{"compound": "rhombohedral MgBeSiO4", "space_group": "#146", "method": "r2SCAN", "formation energy [eV per atom]": -3.02}
{"compound": "trigonal Mg2Al2S5", "space_group": "#164", "method": "optB86b-vdW", "formation energy [eV per atom]": -1.33}
{"compound": "Be6Al6C3Se5S4", "space_group": "P1", "method": "r2SCAN", "formation energy [eV per atom]": -0.81}
{"compound": "monoclinic Li6C3Cl2", "space_group": "#14", "method": "HSE06", "formation energy [eV per atom]": -0.68}
{"compound": "ZnAs2Br2", "space_group": "R-3m", "method": "rev-vdW-DF2", "formation energy [eV per atom]": -0.47}
{"compound": "tetragonal Sc4GeS3", "space_group": "#123", "method": "r2SCAN", "formation energy [eV per atom]": -1.83}
{"compound": "CuSbTeSe", "space_group": "Pnma", "method": "r²SCAN+rVV10", "formation energy [eV per atom]": -0.16}
{"compound": "Ti2CH2", "space_group": "P-3m1", "method": "optB86b-vdW", "formation energy [eV per atom]": -0.77}
{"compound": "monoclinic VMoO5F", "space_group": "#4", "method": "r2SCAN", "formation energy [eV per atom]": -2.33}
{"compound": "monoclinic GeBr2", "space_group": "#11", "method": "r²SCAN+rVV10", "formation energy [eV per atom]": -0.55}
{"compound": "BiMgZnAlTe2", "space_group": "P3m1", "method": "r²SCAN+rVV10", "formation energy [eV per atom]": -0.48}
{"compound": "wurtzite GeC", "method": "r2SCAN", "formation energy [eV per atom]": 0.37}